Computed values

We ran PBEsol on Ru₂Sc₃Ge₃ (Cmcm) and found that its ΔEf is -0.8 eV per atom.

When CsI2Cl (Pnma) is calculated with r2SCAN+rVV10, the ΔEf is -1.2 eV per atom.

When Pd₃Nb₂S₈ (Pbam) is calculated with r2SCAN, the ΔEf is -0.8 eV per atom.

When Mg₂BaSb₂ (I4/mmm) is calculated with r2SCAN, the ΔEf is -0.9 eV per atom.

We ran PBEsol on InRh₃Sc₂ (P-3m1) and found that its ΔEf is -0.9 eV per atom.

We ran rev-vdW-DF2 on ThTe₄ (I4/mmm) and found that its ΔEf is -0.7 eV per atom.

We ran r2SCAN+rVV10 on Mg₂AsI (P-3m1) and found that its ΔEf is -0.9 eV per atom.

When cubic RbBH₄ (F-43m) is calculated with r2SCAN, the ΔEf is -0.5 eV per atom. Experimentally, RbBH4 (Fm-3m) has a formation enthalpy of -56.6 kcal/mol (298 K).

When SnLi₁₅Sb₂ (P-3m1) is calculated with r2SCAN, the ΔEf is -0.4 eV per atom.

We ran r2SCAN on RaGe₃ (P6₃/mmc) and found that its ΔEf is -0.3 eV per atom.

When tetragonal YLiO₂ is calculated with PBEsol, the ΔEf is -3.0 eV per atom.

We ran r2SCAN on In₂RaO₄ (Fd-3m) and found that its ΔEf is -2.0 eV per atom.

We ran r2SCAN+rVV10 on LiNaI₂ (Pmc2₁) and found that its ΔEf is -1.4 eV per atom.

We ran PBEsol on NiAs₂ (Fm-3m) and found that its ΔEf is -0.2 eV per atom.

When Ca2Bi5Sb (P4/mmm) is calculated with r2SCAN, the ΔEf is -0.4 eV per atom.

We ran r2SCAN+rVV10 on InNaCs₂F₆ (Fm-3m) and found that its ΔEf is -3.1 eV per atom.

When Rb2CdCl2F2 (I4/mmm) is calculated with r2SCAN+rVV10, the ΔEf is -2.4 eV per atom.

When RhV (Cmmm) is calculated with r2SCAN, the ΔEf is -0.4 eV per atom.

When Sr2InN (Cmcm) is calculated with r2SCAN+rVV10, the ΔEf is -0.7 eV per atom.

When monoclinic Li3InCl6 (C2/m) is calculated with r2SCAN+rVV10, the ΔEf is -1.9 eV per atom.

When TaTiB (Cmcm) is calculated with r2SCAN, the ΔEf is -0.5 eV per atom.

We ran PBEsol on ZrTi2 (P6/mmm) and found that its ΔEf is 0.0 eV per atom.

When Nb₃O₇I (Ama2) (spin-unpolarized) is calculated with r2SCAN+rVV10, the ΔEf is -2.6 eV per atom.

We ran r2SCAN+rVV10 on ScLuS₃ (R3c) and found that its ΔEf is -2.2 eV per atom.